We ran optB88-vdW//rev-vdW-DF2 on SiCl2N(C(CH3)(NCH(CH3)2))(CH(CH3)2)(a) → iPr-amd(a) + SiCl2(a) over NiSi(010) (Ni/Si-terminated, axes b < a < c) (iPr-amd: N,N'-diisopropylacetamidinate) (remark: the same calculation in rev-vdW-DF2 missed its lab check; the surface itself rearranges) and found that its forward activation barrier from the adsorbed reactant is 0.67 eV.
We ran optB88-vdW//rev-vdW-DF2 on the reaction Al(CH3CH(CH2)CH3)2(CH2CHCH2)* → Al(CH3CH(CH2)CH3)(CH2CHCH2)* + CH3CH(CH2)CH3* on Al-terminated NiAl(100) (remark: the same calculation in rev-vdW-DF2 missed its lab check) and found that its forward activation barrier from the adsorbed reactant is 0.44 eV and its energy of the activated complex relative to the reactant in the gas phase is -2.75 eV.
When the reaction TaH3(NH3)Cp2* → TaH3Cp2* + NH3* on N-terminated ε-TaN(10-11) is calculated with rev-vdW-DF2 (remark: this method missed its lab check; an adsorbate's ring lies on the surface, and has nearly left its metal), the forward activation barrier from the adsorbed reactant is 0.64 eV.
We ran rev-vdW-DF2 on the reaction Ru(CH3)Cp(CO)2* → Ru(CH3)Cp(CO)* + CO* on Ru(0001) precovered with 7.5 NH per nm² (1.59 nm² cell) (remark: this method missed its lab check on clean surfaces' barriers; the layer has a lower arrangement that the search missed) and found that its forward activation barrier from the adsorbed reactant is 0.21 eV, its energy of the activated complex relative to the reactant in the gas phase is -1.96 eV and its ETS(covered) − ETS(clean), both relative to the gas phase is 0.68 eV.
We ran RPBE//rev-vdW-DF2 on the dissociation of adsorbed CH3CHCH2 into adsorbed CH2CHCH2 and H on Ir(100) and found that its forward activation barrier from the adsorbed reactant is 0.47 eV and its energy of the activated complex relative to the reactant in the gas phase is -0.22 eV.
We ran optB88-vdW//rev-vdW-DF2 on the reaction Rh(hfac)(CO)2* → Rh(hfac)(CO)* + CO* on Rh(211) precovered with 1.1 hfac per nm² (1.78 nm² cell, hfac: hexafluoroacetylacetonate) (remark: the same calculation in rev-vdW-DF2 missed its lab check on clean surfaces' barriers) and found that its forward activation barrier from the adsorbed reactant is 0.12 eV and its energy of the activated complex relative to the reactant in the gas phase is -3.24 eV.
We ran optB88-vdW//rev-vdW-DF2 on dissociation of adsorbed Al(C2H5)3Cl into Al(C2H5)3* and Cl* on Al-terminated ZrAl3(110) (D0₂₃ structure) (remark: the same calculation in rev-vdW-DF2 missed its lab check; only an estimate, as no saddle converged; further bonds break past the saddle) and found that its forward activation barrier from the adsorbed reactant is 0.31 eV.
We ran r²SCAN+rVV10//rev-vdW-DF2 on the reaction Mo(CH2CHCH2)Cp(CO)2* → MoCp(CO)2* + CH2CHCH2* on Mo(321) precovered with 10.8 NH per nm² (1.67 nm² cell) (remark: the same calculation in rev-vdW-DF2 missed its lab check on clean surfaces' barriers; an adsorbed state may be short-lived; it may split as it lands; only an estimate, as no saddle converged) and found that its forward activation barrier from the adsorbed reactant is 1.25 eV.